Computed values

crystal; space group; case; method; remark; result
ordered In0.5Al0.5N; Cm; Si_Al (site 2 of 3), doped with 16.7% silicon; r2SCAN meta-GGA; -; "lattice constant a 12.14 Å; lattice constant b 3.283 Å; lattice constant c 7.990 Å; mean distance from the doped site to its 4 nearest neighbours 1.803 Å; change in volume per atom -0.264 %"
InAl2P2As(100) slab; Imm2; film 6.0 angstroms in thickness; HSE06@PBE; -; calculated smallest direct gap 1.430 eV
ordered MoSe0.5Te1.5; P3m1; Vac_Se^0, pure-element reservoirs, 24-atom supercell; rev-vdW-DF2; -; formation energy 3.43 eV
ordered In0.2Al0.6Ga0.2Sb; Pm; -; B3LYP; doubtful: it includes the strain energy of another functional's geometry; energy of mixing from InGa4Sb5 and InAl4Sb5 in the R3m structure 0.904 meV/atom
BC8; -; atomically thin sheet, dopants on nearby sites; RPBE; doubtful; "net spin moment of the cell 0.220 μB; largest spin moment on one atom 0.010 μB"
MgHf2O5; Cmcm; -; DFT (PBEsol); -; formation energy -3.43 eV/atom
La4Pt4BiSb3; P-43m; -; DFT (PBEsol); -; "shear modulus (Hill average) 33.68 GPa; Young's modulus (Hill average) 90.22 GPa; highest zone-centre vibration of the computed cell 167.5 cm⁻¹; energy of mixing from LaPtBi and LaPtSb in the F-43m structure 0.820 meV/atom; Poisson's ratio (Hill average) 0.339; longitudinal speed of sound in a polycrystal 3.698 km/s"
ordered ZrSi0.5Ge0.5(010) slab; P2_1/m; film 3.9 angstroms in thickness; SevenNet-l3i5 (machine-learned potential); -; surface energy 1.71 J/m2